{"formula": "H_i at the Si3N4/Al0.25Ga0.75N interface for both polarities of Al0.25Ga0.75N", "case": "a-Si3N4 on N-face Al0.25Ga0.75N(000-1), interface 2, 5.7 Å into the Si3N4, q = +1: bonded to 1 N, q = -1: bonded to 1 Si", "xc": "HISS", "remark": "one site in one model; shallow levels aren't counted; the defect moves or rebonds away from this site; its depth differs with its charge", "thermodynamically stable charge state for EF at the Al0.25Ga0.75N valence band maximum [e]": 1, "stable charge q at the Al0.25Ga0.75N conduction-band edge Fermi level position [e]": -1}